Simulation summary

Q: What does HSE06 on r2SCAN+rVV10 geometries give for substitutional Ca on the Pb site at the 180° domain wall lying in the (100) plane of tetragonal PbTiO$_{3}$ (strained to match SrTiO$_{3}$ in a and b, defect carrying charge 0 at (0, 0, 0) in units of the non-polar parent's lattice vectors, sheet density of one defect per 65 Å² of wall, wall translated with a flat profile) (remark: not checked against measurements; may not be converged with the cell's length)?
A: The ΔE‡ of the domain-wall step through the defect, easier direction is 0.401 eV, the E$_{b}$ (wall step through the defect, harder direction) is 0.419 eV, the E$_{a}$ for domain-wall motion past the defect (overall, easy direction) is 0.425 eV, the overall energy barrier for the domain wall to pass the defect, harder direction is 0.427 eV and the E$_{b}$ of the pristine domain wall (same wall area) is 0.402 eV.

Task: estimate the LDA on r2SCAN+rVV10 geometries result for Hf_Al at the 180° (10-10) domain wall in wurtzite AlN (zigzag inversion domain boundary (IDB*), charge state q = +1, one defect per 185 Å² of wall, planar wall motion) (remark: not checked against measurements; uncorrected for its images' field, which can attract the wall).
Answer: ΔE‡ of the domain-wall step through the defect, easier direction 5.317 eV, E$_{b}$ (wall step through the defect, harder direction) 5.320 eV, E$_{a}$ for domain-wall motion past the defect (overall, easy direction) 5.819 eV and overall energy barrier for the domain wall to pass the defect, harder direction 5.819 eV

Task: estimate the LDA on r2SCAN+rVV10 geometries result for Zr in place of Al at the 180° domain wall on (21-30) in wurtzite AlN (an IDB* with a kink every 2½ cells, whose step moves those kinks, charge +1, one defect per 82 Å² of wall) (remark: not checked against measurements; uncorrected for its images' field, which can attract the wall).
Answer: ΔE‡ of the domain-wall step through the defect, easier direction 0.665 eV, E$_{b}$ (wall step through the defect, harder direction) 0.676 eV, E$_{a}$ for domain-wall motion past the defect (overall, easy direction) 1.082 eV and overall energy barrier for the domain wall to pass the defect, harder direction 1.091 eV

Q: What does HSE06 on r2SCAN+rVV10 geometries give for substitutional Al on the Zr site with a paired O vacancy at the 180° domain boundary on the (010) plane in polar Pca2₁ ZrO$_{2}$ (no sign change of the tetragonal X$_{2}$⁻ mode, polar layers in register, net charge +1, defect at fractional positions (0, 0, 0) and (-0.25, -0.25, 0.25) of the nonpolar parent, O site with CN = 3, wall area 54 Å² per defect, wall migration by the shift-inside path (O stays in its cation tetrahedron)) (remark: not checked against measurements; the wall slides freely from some places; no true barrier, as the top lies below an end in this method; uncorrected for its images' field, which can attract the wall)?
A: The ΔE‡ of the domain-wall step through the defect, easier direction is -0.010 eV and the E$_{b}$ (wall step through the defect, harder direction) is 0.391 eV.

Task: estimate the PBEsol on r2SCAN+rVV10 geometries result for O in place of N at the 180° domain wall on (10-10) in wurtzite AlN (the zigzag inversion boundary IDB*, at -2% biaxial strain across the polar axis, charge +1, one defect per 92 Å² of wall, wall moving held flat) (remark: not checked against measurements; uncorrected for its images' field, which can attract the wall).
Answer: ΔE‡ of the domain-wall step through the defect, easier direction 3.320 eV, E$_{b}$ (wall step through the defect, harder direction) 3.558 eV, E$_{a}$ for domain-wall motion past the defect (overall, easy direction) 3.711 eV and overall energy barrier for the domain wall to pass the defect, harder direction 3.750 eV

Q: What does r2SCAN+rVV10 give for Ga_Al at the 180° (21-30) domain wall in wurtzite AlN (IDB*-type boundary kinked every 2½ cells, advancing by displacement of its kinks, defect in the 0 charge state, 82 Å² of wall per defect) (remark: not checked against measurements)?
A: The ΔE‡ of the domain-wall step through the defect, easier direction is 1.029 eV, the E$_{b}$ (wall step through the defect, harder direction) is 1.030 eV, the E$_{a}$ for domain-wall motion past the defect (overall, easy direction) is 1.140 eV, the overall energy barrier for the domain wall to pass the defect, harder direction is 1.140 eV and the E$_{b}$ of the pristine domain wall (same wall area) is 1.025 eV.

Q: What does r2SCAN on r2SCAN+rVV10 geometries give for the F_O point defect in R3c LiNbO$_{3}$, located at the 180° domain wall with wall plane (11-20) (on the Y wall with the defect in charge state +1 at (0.625, 0.875, 0.25) of the paraelectric parent's rhombohedral cell, one defect every 82 Å² of wall) (remark: not checked against measurements; uncorrected for its images' field, which can attract the wall)?
A: The ΔE‡ of the domain-wall step through the defect, easier direction is 0.107 eV, the E$_{b}$ (wall step through the defect, harder direction) is 0.244 eV, the E$_{a}$ for domain-wall motion past the defect (overall, easy direction) is 0.427 eV and the overall energy barrier for the domain wall to pass the defect, harder direction is 0.447 eV.

Task: estimate the PBEsol on r2SCAN+rVV10 geometries result for the Ag_Li point defect in R3c LiNbO$_{3}$, located at the 180° domain wall with wall plane (11-20) (on the Y wall with the defect in charge state 0 at (0.25, 0.25, 0.25) of the paraelectric parent's rhombohedral cell, one defect every 82 Å² of wall) (remark: not checked against measurements).
Answer: ΔE‡ of the domain-wall step through the defect, easier direction 0.049 eV, E$_{b}$ (wall step through the defect, harder direction) 0.140 eV, E$_{a}$ for domain-wall motion past the defect (overall, easy direction) 0.272 eV, overall energy barrier for the domain wall to pass the defect, harder direction 0.273 eV and E$_{b}$ of the pristine domain wall (same wall area) 0.172 eV

Task: estimate the HSE06 on r2SCAN+rVV10 geometries result for a proton bound to O at the 180° domain wall on (100) in polar orthorhombic (Pca21) Hf0.5Zr0.5O2 (with the tetragonal pattern reversed and the polar layers in register, cations ordered in planes that alternate along c, charge +1, defect at (0.25, 0.75, 0.25) of the non-polar parent's cell, 3-fold O site, one defect per 51 Å² of wall, wall moving with oxygen crossing the cation plane) (remark: not checked against measurements; uncorrected for its images' field, which can attract the wall).
Answer: ΔE‡ of the domain-wall step through the defect, easier direction 0.011 eV, E$_{b}$ (wall step through the defect, harder direction) 0.240 eV, E$_{a}$ for domain-wall motion past the defect (overall, easy direction) 0.488 eV and overall energy barrier for the domain wall to pass the defect, harder direction 0.500 eV

Task: estimate the PBEsol on r2SCAN+rVV10 geometries result for N dopant on the O site at the 180° (100) domain wall in orthorhombic Pca2_1 HfO$_{2}$ (with the tetragonal pattern reversed and the polar layers in register, charge -1, defect at (0.25, 0.75, 0.25) of the non-polar parent's cell, 3-fold O site, one defect per 51 Å² of wall, wall moving with oxygen crossing the cation plane) (remark: not checked against measurements; uncorrected for its images' field, which can attract the wall).
Answer: ΔE‡ of the domain-wall step through the defect, easier direction 0.061 eV, E$_{b}$ (wall step through the defect, harder direction) 0.249 eV, E$_{a}$ for domain-wall motion past the defect (overall, easy direction) 0.185 eV and overall energy barrier for the domain wall to pass the defect, harder direction 0.249 eV

Task: estimate the r2SCAN+rVV10 result for Ti dopant on the Hf site at the 180° (010) domain wall in orthorhombic Pca2_1 HfO$_{2}$ (opposite tetragonal-mode signs in the two domains, no polar-layer offset (locally Pbca), q = 0, defect at nonpolar parent coordinates (0, 0, 0), 53 Å² of DW per defect, DW motion with O crossing the cation plane) (remark: not checked against measurements).
Answer: ΔE‡ of the domain-wall step through the defect, easier direction 0.721 eV, E$_{b}$ (wall step through the defect, harder direction) 0.736 eV, E$_{a}$ for domain-wall motion past the defect (overall, easy direction) 0.874 eV, overall energy barrier for the domain wall to pass the defect, harder direction 0.875 eV and E$_{b}$ of the pristine domain wall (same wall area) 0.826 eV

Task: estimate the r2SCAN on r2SCAN+rVV10 geometries result for Zr dopant on the Hf site at the 180° (010) domain wall in orthorhombic Pca2_1 Hf$_{0.5}$Zr$_{0.5}$O$_{2}$ (X$_{2}$^- mode changes sign across the DW, polar layers unshifted (locally Pbca), [001] layered cation ordering, q = 0, site (0, 0, 0) in the nonpolar reference cell, 1 defect/53 Å² of DW, DW motion by O shifts across the cation plane) (remark: not checked against measurements).
Answer: ΔE‡ of the domain-wall step through the defect, easier direction 0.775 eV, E$_{b}$ (wall step through the defect, harder direction) 0.781 eV, E$_{a}$ for domain-wall motion past the defect (overall, easy direction) 0.780 eV, overall energy barrier for the domain wall to pass the defect, harder direction 0.782 eV and E$_{b}$ of the pristine domain wall (same wall area) 0.774 eV

Task: estimate the r2SCAN on r2SCAN+rVV10 geometries result for V replacing a host Nb atom at the 180° domain wall lying in the (11-20) plane of ferroelectric LiNbO$_{3}$ (R3c) (on the Y wall with the defect in charge state 0 at (0.5, 0.5, 0.5) of the paraelectric parent's rhombohedral cell, one defect every 82 Å² of wall) (remark: not checked against measurements).
Answer: ΔE‡ of the domain-wall step through the defect, easier direction 0.332 eV, E$_{b}$ (wall step through the defect, harder direction) 0.332 eV, E$_{a}$ for domain-wall motion past the defect (overall, easy direction) 0.467 eV, overall energy barrier for the domain wall to pass the defect, harder direction 0.468 eV and E$_{b}$ of the pristine domain wall (same wall area) 0.214 eV

Q: What does LDA on r2SCAN+rVV10 geometries give for a vacancy of Pb paired with a vacancy of O at the 180° domain wall on (100) in tetragonal PbTiO3 (ab plane clamped to a SrTiO$_{3}$ substrate, net defect charge 0, positions (0, 0, 0) and (-0.5, 0, -0.5) in the non-polar parent unit cell, 65 Å² of wall per defect pair, wall kept flat as it moves) (remark: not checked against measurements; may not be converged with the cell's length)?
A: The ΔE‡ of the domain-wall step through the defect, easier direction is 0.294 eV, the E$_{b}$ (wall step through the defect, harder direction) is 0.688 eV, the E$_{a}$ for domain-wall motion past the defect (overall, easy direction) is 0.644 eV, the overall energy barrier for the domain wall to pass the defect, harder direction is 1.113 eV and the E$_{b}$ of the pristine domain wall (same wall area) is 0.360 eV.

Q: What does HSE06 on r2SCAN+rVV10 geometries give for substitutional Na on the Pb site at the 180° domain wall lying in the (100) plane of tetragonal PbTiO$_{3}$ (strained to match SrTiO$_{3}$ in a and b, defect carrying charge -1 at (0, 0, 0) in units of the non-polar parent's lattice vectors, sheet density of one defect per 65 Å² of wall, wall translated with a flat profile) (remark: not checked against measurements; uncorrected for its images' field, which can attract the wall; may not be converged with the cell's length)?
A: The ΔE‡ of the domain-wall step through the defect, easier direction is 0.334 eV, the E$_{b}$ (wall step through the defect, harder direction) is 0.447 eV, the E$_{a}$ for domain-wall motion past the defect (overall, easy direction) is 0.528 eV and the overall energy barrier for the domain wall to pass the defect, harder direction is 0.529 eV.

Q: What does r2SCAN on r2SCAN+rVV10 geometries give for Yb_Ga at the 180° (10-10) domain wall in wurtzite GaN (zigzag inversion domain boundary (IDB*), charge state q = 0, one defect per 99 Å² of wall, planar wall motion) (remark: not checked against measurements)?
A: The ΔE‡ of the domain-wall step through the defect, easier direction is 3.353 eV, the E$_{b}$ (wall step through the defect, harder direction) is 3.515 eV, the E$_{a}$ for domain-wall motion past the defect (overall, easy direction) is 3.519 eV, the overall energy barrier for the domain wall to pass the defect, harder direction is 3.537 eV and the E$_{b}$ of the pristine domain wall (same wall area) is 3.418 eV.